Calculated properties

When H transfer to the surface (Si₂H₆* → SiH₃SiH₂* + H*) on the Si-terminated TaSi₂(101̄2) slab with a preadsorbed I layer of 6.5 atoms nm⁻² (surface cell area 1.53 nm²) is calculated with optB88-vdW//rev-vdW-DF2 (remark: the same calculation in rev-vdW-DF2 missed its lab check on clean surfaces' barriers; the surface itself rearranges; the layer rearranges into a higher form than its reference, and a lower one may exist; the search may have missed a lower arrangement of the layer; it binds differently on the clean surface; the clean surface's value is doubtful), the transition-state energy relative to that on the clean surface, both referenced to the gas phase is 1.94 eV.
When a C atom (in a molecule with no bond to the surface; bonded to 3 H and C; one of 6 alike) of intact adsorbed Mo(NtBu)2(NMe2)2 on hydroxylated alpha-phase Al₂O₃ (0001) with 15.3 × 10¹⁴ bridging OH groups per cm² (adsorbed at a surface density of 0.73 × 10¹⁴ per cm²) is calculated with HSE06 ΔSCF on r²SCAN+rVV10 geometries (remark: its lab check passed, but had no case like this), the binding energy E_b of the carbon 1s level with respect to the vacuum level of the surface without adsorbates (calibrated to one measured line) is 289.17 eV.
We ran DFT-PBEsol on an Y adatom on Pt(111) (remark: the same calculation in r2SCAN+rVV10 missed its lab check on barriers) and found that its E_a for hopping along the fast-diffusion direction is 0.156 eV.
We ran LAK on r²SCAN geometries on a Ga atom (bonded to 4 O; 3.09 Å from the defect) at an O vacancy (charge +2; the missing O was bonded to 2 Ga and 1 Zn; nearest metals Ga at 2.1 Å, Zn at 2.1 Å, Ga at 2.5 Å, Zn at 2.8 Å and Ga at 3.1 Å) in non-crystalline Ga-Zn oxide of metal composition Ga:Zn = 2:1 (remark: such values missed their lab check; a learned potential made the glass; includes a lasting rearrangement of the glass) and found that its ⁷¹Ga NMR quadrupolar coupling parameter C_Q is 24.1 MHz.
When the reaction Sc(Me-amd)Cp2(g) + 1/2 Si2Cl6(g) → ScSi(s) + 2 CpH(g) + 2 C2H2(g) + N2(g) + 3 HCl(g) (Me-amd: N,N'-dimethylacetamidinate) is calculated with rev-vdW-DF2 (remark: this method missed its lab check, putting depositions too far uphill), the ΔE_el for the reaction is 10.69 eV, the reaction free energy at 200 °C with each gas at 1 bar is 5.45 eV, the reaction free energy at 300 °C with each gas at 1 bar is 4.50 eV and the reaction free energy at 400 °C with each gas at 1 bar is 3.56 eV.
When Pt impurity in Ni-Al compound Ni₂Al₃ (P3̄m1) (chemical-potential range limited by precipitation of the pure elements or by vacancies forming spontaneously, without other compounds as competing phases) is calculated with RPBE on r²SCAN geometries (remark: the same calculation in r2SCAN missed its lab check), the activation energy for Ni-vacancy-mediated diffusion at equilibrium under Ni-rich conditions, referenced to the most stable site is 4.30 eV and the equilibrium activation energy for diffusion by the Ni vacancy mechanism, relative to its most stable site (Al-rich limit) is 2.82 eV.
When a pair made of S on the N site and an Al vacancy defect in wurtzite aluminum nitride (charge 0, spin 1, about Cs symmetry, nucleus: Al with 4 N at 1.88 to 1.89 Å, 1.89 Å from the atom with the most spin, mean of 2 alike) is calculated with PBEsol on HSE06 geometries (remark: the isotropic part lacks core polarization), the a_iso(²⁷Al) is -10.4 MHz and the ²⁷Al anisotropic hyperfine constant b (A∥ = a + 2b) is 0.55 MHz.
When W(CO)₆ on the bare (110) surface of rutile TiO₂ (adsorbed without dissociation, 0.87/nm²) is calculated with r²SCAN+rVV10, the min. d(O–Ti), adsorbate O to surface Ti is 2.53 Å, the largest change in W-C bond length on adsorption is 0.014 Å and the largest change in C-O bond length on adsorption is 0.010 Å.
We ran r²SCAN+rVV10 on a surface W atom (bonded to 10 W, and to 2 C of the adsorbate; level with the adsorbate-free surface's top heavy atom) beside the adsorbed product of the step W(CO)5* → W(CO)4* + CO* (earlier: W(CO)6 dissociates at its bond to CO) on pristine W(110) (adsorbed at a surface density of 0.88 × 10¹⁴ per cm²) (remark: the product may have lower forms) and found that its shortest W–W bond length is 2.67 Å, its length of the longest tungsten–tungsten bond is 3.30 Å, its min. W-C bond length (C in adsorbate) is 2.12 Å and its longest surface–adsorbate W–C bond is 2.45 Å.
When Ni on the Y site in cubic yttrium oxide (charge -1, spin 1, on the Y site with 6 O at a mean 2.28 Å, about S6 symmetry, nucleus: Ni with 6 O at 2.24 Å, part of the defect and with the most spin) is calculated with r²SCAN on HSE06 geometries (remark: not checked against measurements), the nickel-61 quadrupolar coupling constant C_Q is -2.57 MHz.
When an F atom (bonded to W, and to Hf of the surface; F-W 2.15 Å, F-surface Hf 2.13 Å) of intact adsorbed WF6 on bare monoclinic HfO2(001) (coverage 0.95 per nm²) is calculated with r²SCAN on r²SCAN+rVV10 geometries (remark: the surface is metastable, as it has a lower form; at best metastable, as a reacted form is lower; a bond of the surface opens), the ground-state partial charge on F from Bader analysis is -0.72 e, the net Bader charge of the core-ionized fluorine atom, core-hole charge included is -0.01 e and the screening electrons gained by the adsorbate with the core hole (Bader count, which overstates charge transfer) is 0.19.
When an O atom (bonded to 1 Ga and 2 Zn; 3.27 Å from the defect) at interstitial H (charge +1; as a hydroxyl; nearest metals Zn at 2.4 Å, Zn at 2.5 Å, Zn at 2.5 Å, Zn at 2.6 Å and Zn at 2.8 Å) in non-crystalline Ga-Zn oxide of metal composition Ga:Zn = 1:5 is calculated with HSE06 on r²SCAN geometries (remark: such values missed their lab check; a learned potential made the glass; includes a lasting rearrangement of the glass), the C_Q (e²qQ/h) of ¹⁷O is 3.86 MHz.
We ran DFT-HSE06 on La on Hf's site next to a vacancy of O in HfZrO4 (Pc) (an ordered alloy, in its lowest form at each charge) (remark: not checked against measurements) and found that its V_rel (q = 0) is 9.1 Å³.
We ran HSE06-D3(BJ)//r²SCAN+rVV10 on the etch step *OH + *OH → *O + H2O(g) (H2O forming from OH and a neighbouring OH; once the site has reacted with 2 HCl) on bare monoclinic ZrO2(-111) (1.33 nm² cell) (remark: not checked against measurements; the initial surface may have a lower form) and found that its overall reaction energy to the desorbed products is 2.88 eV and its surface reaction energy before product desorption is 0.98 eV.
When monoclinic (P21/c) ZrO2 with Ho on 6.25% of the cation sites and compensating vacancies on 1.56% of the O sites (stress-free, one quasi-random Zr30Ho2O63 cell) is calculated with DFT-HSE06, the mean strain-clamped static permittivity, electronic plus ionic is 19.0, the lowest principal low-frequency permittivity at constant strain, electronic plus ionic is 16.4, the middle eigenvalue of the static dielectric tensor at fixed strain is 19.5 and the maximum principal value of the clamped static dielectric tensor (constant strain) is 21.1.
When the bond-breaking step CHOH* → CH* + OH* on the Al/Cu-terminated (101) slab of θ-CuAl₂ is calculated with r²SCAN+rVV10//rev-vdW-DF2 (remark: the same calculation in rev-vdW-DF2 missed its lab check), the forward barrier E_a,fwd, referenced to the adsorbed reactant is 0.42 eV.
When the reaction N-H* + FeCp2 → N-Fe(C5H5)* + CpH (first ligand exchange) on β-Si₃N₄(0001) surface with 6.0 NH₂/nm² and 6.0 NH/nm² (1.50 nm² surface cell) is calculated with r²SCAN+rVV10 (remark: not checked against measurements), the binding energy before reaction (negative if bound) is -0.54 eV, the energy change on going from the separated reactants to the separated products is 1.84 eV, the E(separated products, best site found) − E(separated reactants) is 1.46 eV, the energy of reaction from isolated reactants to adsorbed products, before any product desorbs is 1.22 eV and the E_des of the gaseous product is 0.62 eV.
We ran ωB97M-V/SMD//B3LYP-D4 with 12 explicit outer waters and a learned potential's vibrations on the aqueous conversion of [MoO(C5H7O2)(OH)2(H2O)] (octahedral, doublet, ligand bound by 2 carbonyl O) to [MoO(C5H7O2)(OH)2] (square pyramidal, doublet, ligand bound by 2 carbonyl O) (balanced by liquid water; ligand, in any protonation state: acetylacetonate) (remark: not checked against measurements; unsure by about 10 kJ/mol) and found that its standard Gibbs energy change (ΔG°, 25 °C) is 32.0 kJ/mol.
We ran r²SCAN-D4//ωB97X-D3(BJ) on the gas-phase ion-pair formation e⁻ + PMe2(SiMe3) → PMe(SiMe3)⁺ (rearranged) + CH3⁻ + e⁻ (remark: not checked against measurements) and found that its thermodynamic energy threshold E_thr at 0 K is 9.92 eV.
We ran DFT-r2SCAN on a pair made of B on the Ga site and S on the N site in α-gallium nitride (charge +1, atom: S with 1 B at 2.08 Å and 3 Ga at 2.27 to 2.28 Å, part of the defect) and found that its ground-state q_Bader(S) is -1.03 e.
We ran DFT-r2SCAN on polar orthorhombic (Pca21) Hf₀.₅Zr₀.₅O₂ with Mg on 6.25% of the cation sites and compensating vacancies on 3.12% of the O sites ((001) thin film, in-plane biaxial strain +2%, one Hf₁₅Zr₁₅Mg₂O₆₂ quasirandom supercell, homogeneous ferroelectric switching along the Pbcm path in which O²⁻ penetrates the cation planes) (remark: the same calculation in r2SCAN+rVV10 missed its lab check; real films switch at far lower fields) and found that its intrinsic coercive field from the maximum slope of the switching path, forward is 28.2 MV/cm and its theoretical intrinsic coercivity from the steepest slope of the polarization-reversal path, backward is 13.4 MV/cm.
When the reaction SiCl4* → SiCl3* + Cl* on Ni-terminated δ-Ni2Si(100) (axes b < a < c) precovered with 5.7 CO per nm² (1.05 nm² cell) is calculated with harmonic transition-state theory on r²SCAN+rVV10//rev-vdW-DF2 (remark: the same calculation in rev-vdW-DF2 missed its lab check on clean surfaces' barriers; the layer rearranges into a higher form than its reference, and a lower one may exist; may be too fast, as any rise to the separated fragments isn't counted), the log10(k_1/s⁻¹), forward step, T = 200 °C is 4.8, the log10(k_1/s⁻¹), forward step, T = 300 °C is 6.0 and the log10(k_1/s⁻¹), forward step, T = 400 °C is 6.8.
When Zn on the Sn site in rutile tin dioxide (charge +2, spin 2, about C2v symmetry, nucleus: Sn with 6 O at 2.02 to 2.19 Å, 3.72 Å from the atom with the most spin, mean of 4 alike) is calculated with DFT-HSE06 (remark: a lower, rearranged state exists; the isotropic part lacks core polarization), the isotropic ¹¹⁹Sn hyperfine coupling constant A_iso is 30.1 MHz and the anisotropic part (A∥ − a)/2 of the ¹¹⁹Sn hyperfine interaction is 1.28 MHz.
We ran CCSD(T)//ωB97X-D3(BJ) on gaseous Si(iBu)F3 (name: trifluoro(isobutyl)silane) (remark: the ion is at best metastable; a dipole-bound anion wouldn't show in this basis) and found that its electron affinity E(optimized neutral) − E(optimized anion) is -0.94 eV.